DFT results

Calculations on a neutral hafnium antisite on the zirconium site (HfZr) (site 2 of 3) in trigonal HfZrCN (P3m1, #156) (relative to the pure elements, supercell of 36 atoms) with PET-OMAD-S (machine-learned potential) yield a formation enthalpy of -0.10 eV.
With PBEsol, we obtain for a neutral silver antisite on the zirconium site (AgZr) (13-fold site) in tetragonal Zr3AgZn2 (P4/mmm, #123) (relative to the pure elements, supercell of 24 atoms) a formation enthalpy of 0.51 eV.
With LDA, we obtain for the (001) surface of TaPt8 (I4/mmm) (7.8 Å film) a density of states N(E) averaged over approximately EF ± 0.2 eV of 1.084 states/eV per atom.
With PBEsol, we obtain for cubic KRbCd2F6 (Fm-3m, #225) a volume of 17.2 Å3/atom.
Calculations on tetragonal Y5Zn (P4/mmm, #123) with PBEsol yield a volume of 27.8 Å3/atom.
Calculations on a neutral vacancy on the copper sublattice (VCu) (8-fold site) in tetragonal TiCu5In2 (P4/mmm, #123) (relative to the pure elements, supercell of 32 atoms) with PET-MAD-S 1.6 (machine-learned potential) yield a formation enthalpy of 0.54 eV.
Calculations on the (311) surface of WRh3 (Pm-3m) (10.4 Å film) with PBEsol yield a density of states N(E) averaged over approximately EF ± 0.2 eV of 0.890 states/eV per atom.
Calculations on the (100) surface of FeIr2Ni (I-4m2) (5.5 Å film) with HSE06 yield a net spin moment of 1.33 Bohr magnetons per atom.